Simulation summary

Formula & Symmetry & System & Method & Remark & Result \\
\hline
bare Ir(111) & - & ordered monolayer of the carboxylic acid C9H18O2 (R-COOH → RCOO* + ½ H2, R = octyl), 3.93 molecules per nm², 1 per cell & r²SCAN+rVV10 on rev-vdW-DF2 geometries & not checked against measurements; a thicker slab probably binds a little more strongly & reaction energy per molecule (from the uncoated surface and the gas, negative if favourable) -1.51 eV \\
a shorted capacitor of tetragonal (P4mm) PbZr0.5Ti0.5O3 (001) between VN(001) electrodes & - & 17 cation planes thick, ending in PbO, ordered alloy, rock-salt VN strained to fit the film, abrupt single-domain model, at the interface that the polarization points away from & r²SCAN+rVV10 & not checked against measurements & areal density of contacts from the film's O to the electrode's V 6.3 per nm²; shortest length of contacts from the film's O to the electrode's V 1.71 Å; mean length of contacts from the film's O to the electrode's V 1.74 Å; areal density of contacts from the film's Pb to the electrode's V 6.3 per nm²; shortest length of contacts from the film's Pb to the electrode's V 3.03 Å; mean length of contacts from the film's Pb to the electrode's V 3.03 Å \\
Gd-substituted polar orthorhombic ZrO$_2$ with Gd on 12.5% of cation sites and 3.12% of the O sites vacant to compensate it & - & (001)-oriented film at +2% biaxial strain, single Zr$_{28}$Gd$_4$O$_{62}$ special quasirandom structure & PBEsol & not checked against measurements; a more distorted form of the stress-free polar phase is lower & mean static permittivity (at fixed strain) 28.9; static permittivity normal to the film (at fixed strain) 31.8; mean optical permittivity 5.30; static permittivity along the long axis a (at fixed strain) 23.8; static permittivity along b (at fixed strain) 31.2; static permittivity along the polar axis c (at fixed strain) 31.8 \\
gaseous ZnMe(CH2tBu) & - & name: methyl(neopentyl)zinc & binary-encounter-Bethe (BEB) theory on G0W0 levels//ωB97X-D3(BJ) & not checked against measurements & total electron-impact ionization cross section at 10 eV 0.165 Å²; total electron-impact ionization cross section at 12 eV 0.717 Å²; total electron-impact ionization cross section at 15 eV 2.87 Å²; total electron-impact ionization cross section at 20 eV 7.53 Å²; total electron-impact ionization cross section at 30 eV 14.3 Å²; total electron-impact ionization cross section at 50 eV 19.8 Å² \\
F$_2$ adsorbate on a bare β-Si$_3$N$_4$(0001) slab & - & coverage 0.67 per nm², reacted: split into 2 × F (on Si), 1 F-F bond opened & r²SCAN+rVV10 & the surface is metastable, as it has a lower form & net Bader charge on the adsorbate's original atoms -1.73 e; vacuum level shift on adsorption 0.36 eV; magnitude of the adsorbate's Hirshfeld spin moment 0.00 μB \\
the aqueous equilibrium [Ce(H3SiO4)(H2O)7]³⁺ ⇌ [Ce(H3SiO4)(OH)(H2O)6]²⁺ + H⁺ & - & ligand, in any protonation state: silicate & LC-ωPBE-D3(BJ)/SMD//B3LYP-D4 with no outer waters and a literature proton hydration energy & the same calculation in ωB97M-V/SMD missed its lab check; the method's mean absolute error on like measurements is 4.1 log units & pKa at 25 °C -1.6 \\
rutile (titanium(IV) oxide) & - & Os incorporated on the Ti sublattice, total magnetic moment 3 μB for q = +1 and 2 μB for q = 0 & DD-r²SCAN & the carrier changes its orbital on the way; depends on the cell's size; the host also self-traps holes; such barriers missed their lab check, and real ones can be far lower & classical capture barrier from the configuration-coordinate curves (hole capture at charge 0) 0.61 eV; Marcus capture barrier (hole capture at charge 0) 0.68 eV \\
antipolar orthorhombic (Pbca) Hf0.25Zr0.75O2 with Ba on 3.12% of the cation sites and compensating vacancies on 1.56% of the O sites & - & stress-free, one quasi-random Zr24Hf7BaO63 cell & PBEsol & not checked against measurements & energy relative to the polar Pca21 phase -12.7 meV per formula unit \\
Mo(110)/m-HfO$_2$(010)/Mo(110) MIM stack & - & N on O's site (1.4 Å outside the electrode's outer plane; nearest its centre are N at 0.0 Å, Mo at 2.1 Å and Mo at 2.1 Å) in a stack & PBEsol on r²SCAN geometries & atoms' shifts narrowly missed their lab check; one small model of the interface & initial-state Mo 3d binding-energy shift caused by the defect (one atom 2.1 Å from the defect's centre, the lower in value of 2 sorts there) -0.18 eV; initial-state Mo 3d binding-energy shift caused by the defect (one atom 2.1 Å from the defect's centre, the higher in value of 2 sorts there) -0.02 eV; initial-state Hf 4f binding-energy shift caused by the defect (one atom 2.2 Å from the defect's centre, the lower in value of 2 sorts there) -0.18 eV; initial-state Hf 4f binding-energy shift caused by the defect (one atom 2.2 Å from the defect's centre, the higher in value of 2 sorts there) -0.02 eV; initial-state Mo 3d binding-energy shift caused by the defect (one atom 2.3 Å from the defect's centre) 0.31 eV; initial-state O 1s binding-energy shift caused by the defect (one atom 2.7 Å from the defect's centre, the lower in value of 2 sorts there) -0.03 eV \\
the gas-phase dissociative ionization e⁻ + Y(iPr)Cl2 → Y(iPr)Cl + Cl⁺ + 2 e⁻ & - & - & PBE0-D3(BJ)//ωB97X-D3(BJ) & not checked against measurements & thermochemical threshold energy at 0 K 18.27 eV \\
unsupported (010) nanosheet comprising 6 cationic layers of orthorhombic Pca21-Hf$_{0.5}$Zr$_{0.5}$O$_2$ & - & P along the c axis, layer-ordered Hf/Zr with one cation species per plane, (2×1) in-plane cell, bare surfaces, 2 La on Hf sites and 1 O vacancy per 53 Å², dopants at the film centre & r²SCAN on r²SCAN+rVV10 geometries & not checked against measurements; the doped film is only metastable & solution energy (taking up hexagonal La2O3 and giving off monoclinic HfO2) 0.081 eV per La; magnitude of the change on doping in the vacuum-level step 0.67 eV \\
amorphous GaZnO_x (Ga/Zn = 1/2) & - & Zn atom (bonded to 4 O; to 5 O without the defect; 2.26 Å from the defect) at an O vacancy holding two H (charge +2; as one H on metal and a hydroxyl; the missing O was bonded to 1 Ga and 3 Zn; nearest metals Ga at 1.7 Å, Zn at 2.3 Å, Zn at 2.8 Å, Zn at 3.0 Å and Zn at 3.4 Å) & r2SCAN & not checked against measurements; a learned potential made the glass; without the cell's charged background, about 0.2 eV higher per unit of positive charge; with the core hole its sign may differ & initial-state Zn 1s binding-energy shift (relative to its element's mean in the defect-free film) -0.04 eV; initial-state Zn 1s binding-energy shift (relative to the same atom without the defect) 0.48 eV \\
bare GaSb(110) slab & - & etch step *SbH2 + *SbH → *Sb + SbH3(g) (SbH3 forming from SbH2 and a neighbouring SbH; once the site has reacted with 3 HCl), in-plane cell area of 1.58 nm² & HSE06-D3(BJ)//r²SCAN+rVV10 & not checked against measurements; a better way to the gas may need less; includes a rearrangement after desorption; other bonds change too & desorption energy of the gaseous product 1.00 eV \\
O interstitial in low-density amorphous InGaZnO$_4$ (5.24 g/cm³) & - & avg. over sites & HSE06 (relaxed in HSE06) + transition-state theory with r²SCAN prefactors & a learned potential made the glass; not checked against measurements; it may sooner change its charge at some sites; a lower hop is often missed & log10 of the lowest-barrier hop's rate per second (charge -2, the spare oxide ion moves on, at 100 °C) 0.5; log10 of the lowest-barrier hop's rate per second (charge -2, the spare oxide ion moves on, at 250 °C) 3.9; log10 of the lowest-barrier hop's rate per second (charge -2, the spare oxide ion moves on, at 400 °C) 5.9 \\
α-cristobalite SiO2(101) with 4.9 single silanols per nm² & - & band of the O-H stretch of weakly hydrogen-bonded OH bonded to Si (the higher in wavenumber of 2 such; 3 modes per cell) at the reacting site before the step O-H* + HfI4 → O-HfI3* + HI, 1.6 nm² cell & rev-vdW-DF2 & - & mean length of the stretching bonds 0.976 Å \\
C-type yttrium sesquioxide & - & Bi incorporated on the Y sublattice, yttrium site having 6 oxygen neighbours, mean distance 2.28 Å, excess of spin-up over spin-down worth 0 μB at charge +2 and 1 μB at charge +1 & r2SCAN & one charge is never the lowest (negative U); such energies were too low in their lab check & vertical emission energy if radiative (electron capture at charge +2) 2.25 eV; vertical photoionization energy (electron release from charge +1) 4.62 eV \\
α-Ga2O3 (R-3c) with Nb on 6.25% of the Ga sites (2.6×10²¹ cm⁻³) & - & periodic array of neutral dopants, at the undoped r2SCAN lattice, no spin-orbit coupling & r2SCAN & not checked against measurements; dopant states pin the Fermi level, so the carrier count is an estimate & mean energy of the second-lowest majority-spin Nb d level in the conduction band (above the valence band edge) 4.89 eV; bottom of the second-lowest majority-spin Nb d level in the conduction band (above the valence band edge) 4.79 eV; top of the second-lowest majority-spin Nb d level in the conduction band (above the valence band edge) 4.98 eV; filling of the second-lowest majority-spin Nb d level in the conduction band 0.0 %; share on Nb of the second-lowest majority-spin Nb d level in the conduction band 78 % \\
amorphous Ga$_2$O$_3$ (a-Ga$_2$O$_3$) & - & Ga atom (bonded to 5 O at 1.83 to 2.17 Å), undefected host, quenched structure no. 8 & LAK on r²SCAN geometries & such values missed their lab check; a learned potential made the glass; the sign means little, as η is near 1 & quadrupole coupling C_Q of ⁷¹Ga -19.6 MHz \\
Si–N bond-breaking reaction of Si(NH$_2$)$_2$(OH)-N(SiH$_3$)$_2$ (a cluster representing silicon nitride) with HF and HCl in water & - & 3 extra explicit H2O, [preassociated etchant] = 1 M, associative mechanism & LC-ωPBE-D3(BJ)/SMD//B3LYP-D4 & this method missed its lab check & Gibbs energy of the reactant complex relative to the separated reactants (25 °C) -25.2 kJ/mol; Gibbs energy of the first transition state relative to the separated reactants (Si-F forms and H transfer, 25 °C) -6.7 kJ/mol; Gibbs energy of the first intermediate relative to the separated reactants (adduct, 25 °C) -39.2 kJ/mol; Gibbs energy of the second intermediate relative to the separated reactants (adduct, 25 °C) -96.6 kJ/mol; Gibbs energy of the third transition state relative to the separated reactants (Si-O forms, 25 °C) -83.3 kJ/mol; Gibbs energy of the third intermediate relative to the separated reactants (adduct, 25 °C) -103.8 kJ/mol \\
Nb$_2$N (niobium subnitride) & P$\bar{3}$1m & bound O–vacancy pair, with the vacancy on the N site,, lowest-energy V_N site, O neighbors: 6 Nb, incl. E$_f$(V_N), μ_O from O$_2$(g), μ_N from pure N & r²SCAN+rVV10 on rescaled r²SCAN geometries & not checked against measurements & solution energy (without zero-point energy) -0.73 eV; solution energy (with zero-point energy from r2SCAN) -0.70 eV \\
unsupported (001) nanosheet comprising 6 cationic layers of orthorhombic Pca21-HfO$_2$ & - & bulk polarization along c, 1×2 supercell, F⁻ bound to the positive termination and F in place of O on the negative one, 1 of each per 52 Å² cell & PBEsol on r²SCAN+rVV10 geometries & not checked against measurements; includes the effect of the field from its faces' net charge; rough, as the bare film leaves this phase & energy change from the bare film (per pair of charges put on the faces, taking up HF and giving off H2O, negative if favorable) -0.276 eV \\
rutile GeO2 & P42/mnm & Al on Ge's site next to As on Ge's site, charge 0, atom: As with 6 O at 1.80 to 1.87 Å, part of the defect & HSE06 ΔSCF on r²SCAN geometries & such values missed their lab check & core-level As 3d binding-energy shift (relative to As on Ge's site at charge +1) -0.43 eV \\
Si2H6 adsorbed on Ni/Si-terminated NiSi(111) precovered with 8.6 CO per nm² & - & 1.16 nm² cell & RPBE//rev-vdW-DF2 & the same calculation in rev-vdW-DF2 missed its lab check on clean surfaces; the surface itself rearranges; an adsorbed state may be short-lived; it binds differently on the clean surface & change in adsorption energy from the clean surface (positive if weaker) -0.06 eV \\
CH$_3$OH* → CH$_3$O* + H* on Mo(110) precovered with 7.1 CO/nm² & - & A = 1.12 nm² & harmonic transition-state theory on rev-vdW-DF2 & this method missed its lab check on clean surfaces' barriers; the barrier may be too high, as the path starts above the reactants' lowest state & log10 of the forward rate constant in s⁻¹ (200 °C) 9.1; log10 of the forward rate constant in s⁻¹ (300 °C) 9.8; log10 of the forward rate constant in s⁻¹ (400 °C) 10.4; log10 of the backward rate constant in s⁻¹ (300 °C, per site at unit coverages) 0.2 \\
gas-phase dissociative ionization e⁻ + Cu(NMe2)2 → Cu(NMe2) + NMe2⁺ (rearranged) + 2 e⁻ & - & - & r²SCAN-D4//ωB97X-D3(BJ) & not checked against measurements & thermochemical threshold energy at 0 K 9.00 eV \\
gas-phase protolysis Ti(NH2)CpCl2 + NH3 → Ti(NH2)2CpCl + HCl & - & - & PBE0-D3(BJ)//ωB97X-D3(BJ) & the same calculation in ωB97M-V missed its lab check on activation energies & transition-state enthalpy at 298 K (relative to the separated reactants, singlet path, step 2 of 2) 64.6 kJ/mol \\
MgO & Fm-3m & Re on Mg's site, charge +3, spin 1, about D4h symmetry, nucleus: O with 1 Re at 1.95 Å and 5 Mg at 2.18 to 2.34 Å, 1.95 Å from the atom with the most spin, mean of 4 alike & PBEsol on HSE06 geometries & - & isotropic ¹⁷O hyperfine coupling a -0.46 MHz; axial ¹⁷O hyperfine coupling b (A∥ = a + 2b) -6.48 MHz; quadrupole coupling eQVzz/h of ¹⁷O 2.36 MHz; net spin on the atom (in its Voronoi cell) 0.078 electrons \\
SiHCl$_3$* → SiHCl$_2$* + Cl* on Co-precovered Co/Si-terminated CoSi(100) (20.5 Co/nm²) & - & A = 1.17 nm² & harmonic transition-state theory on RPBE//rev-vdW-DF2 & further bonds break past the saddle & log10 of the reaction probability per collision from the gas (300 °C) -11.9 \\
Al(CH$_3$CH(CH$_3$)O)(CH$_3$)$_2$(g) + CH$_3$OH(g) → Al(CH$_3$CH(CH$_3$)O)(CH$_3$O)(CH$_3$)(g) + CH$_4$(g) & - & - & ωB97X-D3(BJ) & - & activation entropy at 298 K and 1 bar (from separated reactants, singlet path) -181.2 J/(mol K); zero-point contribution to the activation enthalpy (from separated reactants, singlet path) -3.6 kJ/mol \\
hydrolysis of the Si–C bond of Si(OH)$_3$-CH$_3$ (a low-k organosilicate cluster model) in aqueous solution & - & 1 additional explicit water molecule(s), neat water, direct mechanism without adduct & ωB97M-V/C-PCM//B3LYP-D4 & this method missed its lab check & Gibbs energy of the reactant complex relative to the separated reactants (25 °C) 12.2 kJ/mol; Gibbs energy of the transition state relative to the separated reactants (Si-O forms, Si-C breaks and H transfer, 25 °C) 207.0 kJ/mol; Gibbs energy of the product complex relative to the separated reactants (25 °C) -73.6 kJ/mol \\
cubic lanthanum sesquioxide & - & K in an interstitial position & r2SCAN & this charge state isn't settled & distance from the K atom to its nearest neighbour, O (charge 0) 2.57 Å \\
the gas-phase reaction Al(CH3CH(CH3)O)(CH3)2 + Si(OH)3(Si(OH)3) → Al(CH3CH(CH3)O)(Si(OH)3)(CH3) + Si(OH)3(CH3) & - & second reactant: a molecular model of an oxygen vacancy, which is an Si-Si bond; surface modeled: silica & ωB97X-D3(BJ) & - & Al-Si distance (new bond in the first product) 2.43 Å; Al-Si Mayer bond order (new bond in the first product) 0.91; Hirshfeld charge on the Al in the first product 0.52 e; Si-C distance (new bond in the second product) 1.85 Å; Si-C Mayer bond order (new bond in the second product) 1.15; Hirshfeld charge on the Si in the second product 0.52 e \\